DFT results

Task: estimate the rev-vdW-DF2 result for atomic H adsorbed on Ni/Si-terminated NiSi(111) precovered with 13.0 O per nm² (1.16 nm² cell) (remark: the surface itself rearranges; the layer rearranges into a lower form than its reference; an adsorbed state may be short-lived; the layer has a lower arrangement that the search missed; may include a further rebuilding of the surface).
Answer: d_min(H–Ni), adsorbate H to surface Ni 1.55 Å and d_min(H–Si), adsorbate H to surface Si 1.71 Å